* W substituting for Ni at the (011) twin boundary in MnP-type NiSi, 1.51 solute atoms per nm²: DFT (r2SCAN) shortest W–Si interatomic distance 2.35 angstrom, shortest W–Ni interatomic distance 2.70 angstrom, Bader charge of the W solute 0.12 e, change in grain boundary normal expansion with respect to the clean boundary 0.07 angstrom